Compound	System	Functional	Remark	Result
SiO2(101) (α-cristobalite, 4.9 single silanols/nm²)	band of the Si-O stretch of OH bonded to Si (mixed with the bend of OH bonded to Ge; motion of the slab's own bonds; 4 modes per cell) at the reacting site before the step Ge-O-H* + Hf(NMe2)4 → Ge-O-Hf(NMe2)3* + HNMe2 (earlier: GeCl4 binds at O-H and loses Cl as HCl, then H2O replaces the grafted group's Cl with OH, releasing HCl (three times)), A_cell = 1.6 nm²	GGA-PBEsol	not checked against measurements; rough, from few k-points	infrared intensity per cell, sum of the two in-plane polarizations 470 km/mol
bare amorphous InGaZnO4	band of the antisymmetric deformation of CH3 bonded to two Zn (2 modes per cell) at the reacting site after the step AlMe2* → AlMe* + Me* (earlier: AlMe3 monomer dissociates at its bond to Me), 1.2 nm² cell	r2SCAN+rVV10	not checked against measurements; one small patch, and a learned potential made the glass; the product may have lower forms	out-of-plane IR intensity per cell 0.6 km/mol